First-principles data

the Gd<sub>3</sub>Si<sub>5</sub>/indium arsenide (110) contact was studied in DFT (r2SCAN), where its interface energy equals -0.238 J/m².

the thulium/cadmium telluride (001) contact was studied in DFT (r2SCAN), where its interface energy equals -2.06 J/m².

the V<sub>3</sub>Ge/germanium(110) contact was studied in DFT (r2SCAN), where its interface energy equals 0.972 J/m².

the La<sub>5</sub>Si<sub>3</sub>/germanium(111) contact was studied in DFT (r2SCAN), where its interface energy equals -0.640 J/m².

the Lu<sub>3</sub>Si<sub>5</sub>/AlGaAs<sub>2</sub>(110) contact was studied in DFT (r2SCAN), where its interface energy equals -0.0714 J/m².

Within DFT (r2SCAN), the Ti<sub>2</sub>AlC/indium arsenide (110) contact is found to have an interface energy of -0.189 J/m².

Within DFT (r2SCAN), the dinickel germanide/germanium(110) contact is found to have an interface energy of 0.784 J/m².

the zirconium diboride/cadmium sulfide (10-10) contact was studied in DFT (r2SCAN), where its interface energy equals 0.920 J/m².

Within DFT (r2SCAN), ErSi on CdS(10-10) is found to have an interface energy of -0.866 J/m².

Within DFT (r2SCAN), the titanium nitride/silicon(111) contact is found to have an interface energy of 2.05 J/m².

Within DFT (r2SCAN), the niobium/InGaP<sub>2</sub>(001) contact is found to have an interface energy of -0.451 J/m².

Within DFT (r2SCAN), the titanium/InGaP<sub>2</sub>(001) contact is found to have an interface energy of -1.90 J/m².

Within DFT (r2SCAN), the ruthenium/aluminum antimonide (110) contact is found to have an interface energy of 0.886 J/m².

Within DFT (r2SCAN), K on ZnS(110) is found to have an interface energy of -1.82 J/m².

the terbium/aluminum antimonide (001) contact was studied in DFT (r2SCAN), where its interface energy equals -1.78 J/m².

Within DFT (r2SCAN), Sm on CdS(0001) is found to have an interface energy of -3.96 J/m².